Crystal & Symmetry & Case & Theory & Remark & Calculated energy band gap [eV] & lab value \\
\hline
C2Br6Se & P21/m & at 3 GPa & B3LYP & - & 1.9 & - \\
HfSnSe4 & P-3m1 & +2% biaxial strain in the (0001) plane, other dimensions held & optB88-vdW & - & 0.4 & - \\
tetragonal HgSe & P4$_2$/mnm & - & mBJ & doubtful: the gap is so narrow that the bands may be crossed or inverted & 0.1 & HgSe (F-43m): band gap = 0.0 eV (zero-gap material) \\
hexagonal MgPtO$_3$ & P6$_3$22 & - & evGW0@r2SCAN & - & 4.2 & - \\
NiAg3O6 & Cmmm & on the lattice of NiCu3O6 & r2SCAN+rVV10 & - & 0.0 & - \\
orthorhombic NaLi$_3$ZrSe$_2$S$_2$ & Cmm2 & - & r2SCAN+SOC & - & 3.3 & - \\
trigonal Pb$_3$Cl$_2$Br$_4$ & P$\bar{3}$m1 & lattice parameters set to Sn$_3$Cl$_2$Br$_4$ values & HSE06 & - & 3.5 & - \\
monoclinic C$_{22}$H$_{14}$N$_2$O$_2$S & C2/c & biaxially strained by -0.8% in the (100) plane & LDA & - & 1.6 & - \\
rhombohedral NaNCO & R3m & - & OFR2 & - & 4.4 & - \\
Fe6NiPtN2 & P4/mmm & P4/mmm order with 33% unlike pairs & BEEF-vdW & - & 0.0 & - \\
orthorhombic AgCuIn$_2$S$_4$ & Ama2 & - & HSEsol & - & 0.4 & - \\
trigonal SrAlGeH & P3m1 & +2% biaxial strain in (10$\bar{1}$0), no Poisson relaxation & r2SCAN & - & 0.9 & - \\
monoclinic Al$_4$PAsSb$_2$ & Cm & uniaxially strained by +3% along [001], zero transverse strain & HSE06 & - & 1.5 & - \\
monoclinic MgHg$_3$Se$_4$ & C2/m & - & GW (G0W0 from r2SCAN) & - & 0.8 & - \\
orthorhombic Ca$_2$CdZnSe$_4$ & Pmm2 & - & HSE06 & - & 2.5 & - \\
trigonal Rb$_3$ErV$_2$O$_8$ & P$\bar{3}$m1 & +2.4% biaxial strain in (11$\bar{2}$0), no Poisson relaxation & HSE06 & not the ground state & 4.9 & - \\
SiBr4 & I-43m & at 1 GPa & HSE06+D3 & - & 5.3 & - \\
Ag3InSn2 & P6/mmm & - & HSE06 & - & 0.0 & - \\
tetragonal Fe$_6$InSb & P4/mmm & biaxially strained by +1.2% in the (001) plane & HSE06 & - & 0.0 & - \\
trigonal Fe$_3$Co$_4$Ni$_3$ & P3m1 & - & HSEsol & - & 0.0 & - \\
monoclinic Cd$_5$HgS$_3$Te$_3$ & Cm & - & HSE06 & - & 1.1 & - \\
tetragonal CdSiN$_2$ & I$\bar{4}$2d & biaxially strained by -2.4% in the (001) plane & HLE17 & - & 2.3 & - \\
Mn2AgSnTe4 & I-42m & on the lattice of Mn2AgSnSe4 & PBEsol & - & 0.0 & - \\
tetragonal NbCo$_2$Cu & I4/mmm & lattice parameters set to MoCo$_2$Cu values & PBEsol & - & 0.0 & - \\